(010)-oriented IrCu3Al5 surface [Imm2], t_film = 19.5 Å
functional: PET-OMat-S (machine-learned potential)
surface energy: 1.12 J/m2

Ti2CrN3 [P-3m1], (10-10) surface, 10.3 Å film
functional: DFT (PBEsol)
surface energy: 2.78 J/m2

(001)-oriented HfNb2CN2 surface [Immm], t_film = 18.8 Å
functional: DFT (PBE)
remark: doubtful: it includes the strain energy of another functional's geometry
surface energy: 2.00 J/m2

(111)-oriented L12 Pt3Zn surface [Pm-3m], t_film = 11.2 Å
functional: DFT (PBEsol)
surface energy: 1.71 J/m2

(11-20)-oriented ScAlO3 surface [R3c], t_film = 10.1 Å
functional: DFT (PBE)
remark: doubtful: it includes the strain energy of another functional's geometry
surface energy: 1.42 J/m2

TaW2 [Fmmm], (010) surface, 6.9 Å film
functional: PET-OMat-S (machine-learned potential)
surface energy: 2.97 J/m2

InGaP2 [P3m1], (11-20) surface, 6.0 Å film
functional: PET-MAD-S 1.6+D3(BJ) (machine-learned potential)
surface energy: 0.85 J/m2

(10-10)-oriented NiMn surface [R-3m], t_film = 6.3 Å
functional: PET-OMat-S (machine-learned potential)
surface energy: 2.25 J/m2

(11-20)-oriented ordered Sn0.5Ge0.5S0.5Te0.5 surface [R3m], t_film = 6.2 Å
functional: CHGNet 0.3.0 (machine-learned potential)
surface energy: 0.08 J/m2

(11-20)-oriented AlBN2 surface [R3m], t_film = 5.7 Å
functional: PW91
remark: doubtful: it includes the strain energy of another functional's geometry
surface energy: 1.08 J/m2

(110)-oriented tetragonal SrC2 surface, t_film = 8.7 Å
functional: DFT (PBE)
surface energy: 0.34 J/m2

(100)-oriented InAlO3 surface [C2/m], t_film = 12.8 Å
functional: SevenNet-l3i5 (machine-learned potential)
surface energy: 0.38 J/m2

GaInPSb [R3m], (11-20) surface, 8.5 Å film
functional: MACE-MPA-0 (machine-learned potential)
surface energy: 0.46 J/m2

PtS [P42/mmc], (101) surface, 18.1 Å film
functional: SevenNet-l3i5 (machine-learned potential)
surface energy: 0.65 J/m2

(110)-oriented CuScSe2 surface [I-42d], t_film = 6.0 Å
functional: DFT (PBEsol)
surface energy: 0.38 J/m2

(11-20)-oriented RhCo surface [R-3m], t_film = 6.6 Å
functional: CHGNet 0.3.0 (machine-learned potential)
surface energy: 1.77 J/m2

(100)-oriented TiMoN surface [I-4m2], t_film = 4.2 Å
functional: DFT-LDA
remark: doubtful: it includes the strain energy of another functional's geometry
surface energy: 2.29 J/m2

(110)-oriented antifluorite Mg2Sn surface [Fm-3m], t_film = 4.8 Å
functional: PBE+D3(BJ)
remark: doubtful: it includes the strain energy of another functional's geometry
surface energy: 0.77 J/m2

(10-11)-oriented ilmenite NaSbO3 surface [R-3], t_film = 9.0 Å
functional: r2SCAN meta-GGA
remark: doubtful: it includes the strain energy of another functional's geometry
surface energy: 1.13 J/m2

(0001)-oriented dhcp Al surface, t_film = 4.7 Å
functional: r2SCAN meta-GGA
remark: doubtful: it includes the strain energy of another functional's geometry
surface energy: 0.83 J/m2
experimental value: Al (fcc, Fm-3m): mean surface energy = 1.169 J/m² (polycrystal, ultrasonic measurement)

(100)-oriented InBi surface [P4/nmm], t_film = 9.7 Å
functional: PET-OMAD-S (machine-learned potential)
surface energy: 0.44 J/m2

(010)-oriented AuGa surface [Pnma], t_film = 3.7 Å
functional: DFT (PBEsol)
remark: doubtful: it includes the strain energy of another functional's geometry
surface energy: 1.04 J/m2

(100)-oriented GeSc2Te4 surface [I-4m2], t_film = 8.9 Å
functional: DFT (PBE)
surface energy: 0.25 J/m2

(11-20)-oriented ordered In0.5Ga0.5As0.5Sb0.5 surface [R3m], t_film = 4.3 Å
functional: DFT-LDA
surface energy: 0.43 J/m2

(11-20)-oriented L11 CuNi surface [R-3m], t_film = 8.7 Å
functional: r2SCAN meta-GGA
remark: doubtful: it includes the strain energy of another functional's geometry
surface energy: 2.27 J/m2

(100)-oriented ordered In0.2Ga0.8As surface [Imm2], t_film = 8.3 Å
functional: PET-OMat-S (machine-learned potential)
surface energy: 0.51 J/m2

(001)-oriented rocksalt NaBr surface [Fm-3m], t_film = 14.8 Å
functional: r2SCAN meta-GGA
remark: doubtful: it includes the strain energy of another functional's geometry
surface energy: 0.17 J/m2
experimental value: surface energy = 0.178 J/m² ((001) face, extrapolated to 0 K, cleavage or contact angle)

(110)-oriented Ca3SnH2 surface [Cmcm], t_film = 6.9 Å
functional: r2SCAN meta-GGA
remark: doubtful: it includes the strain energy of another functional's geometry
surface energy: 0.90 J/m2

TiNbP2 [Imm2], (100) surface, 6.6 Å film
functional: DFT (PBE)
surface energy: 2.36 J/m2

(11-20)-oriented Zn3S2Se surface [R3m], t_film = 3.9 Å
functional: CHGNet 0.3.0 (machine-learned potential)
surface energy: 0.27 J/m2

(100)-oriented LaScSb surface [I4/mmm], t_film = 4.5 Å
functional: MACE-MPA-0 (machine-learned potential)
surface energy: 0.86 J/m2

(11-20)-oriented Ca2P surface [R-3m], t_film = 18.7 Å
functional: DFT (PBE)
surface energy: 0.64 J/m2